DFT results

- α-PbO2-type GeO₂ (No. 60): DFT-LDA electron effective mass m* 0.22 m₀
- Sr₂AuAsO₆ (No. 12), under biaxial strain of -1.5% in the (010) plane: HSE06 hybrid DFT electron effective mass m* 2.50 m₀
- CdI2-type SnSe₂, under biaxial strain of +1.5% in the (10-10) plane: r²SCAN+rVV10 electron effective mass m* 0.35 m₀ [measured: SnSe2 (P-3m1): electron mass = 0.4 m_e (single crystal, effective mass, n-type, uncertainty 0.2)]
- K₂TeI₆ (No. 148): rVV10 electron effective mass m* 0.55 m₀
- Sr3AsClBr2 (P4/mmm), -1% biaxial strain in the (001) plane: DFT (PBEsol) electron effective mass m* 0.37 m₀
- hexagonal HgO, under biaxial strain of -1.5% in the (10-10) plane: rev-vdW-DF2 (remark: doubtful: the differences between the cells may be largely numerical noise or rounding) electron effective mass m* 1.71 m₀
- AlBNP (No. 12): MGGAC electron effective mass m* 0.59 m₀
- P (R-3m), at 2 GPa: r²SCAN+D3(BJ) electron effective mass m* 0.32 m₀ [measured: P (black phosphorus, Cmce) at ambient pressure: electron mass = 0.291 m_e (single crystal, cyclotron mass, field perpendicular to ac plane, 1.3-3.2 meV, cyclotron resonance)]
- CoPTe (No. 198): HSE06 hybrid DFT electron effective mass m* 1.47 m₀
- Ag2ZnSiSSe3 (Cm), +1.2% biaxial strain in the (001) plane: r2SCAN meta-GGA electron effective mass m* 0.15 m₀
- ZrPt₂SSe₅ (No. 8): rev-vdW-DF2 (remark: doubtful: the gap is so narrow that the bands may be inverted) electron effective mass m* 0.35 m₀
- Pb₂BiNbO₆ (No. 12): DFT (PBEsol) electron effective mass m* 0.44 m₀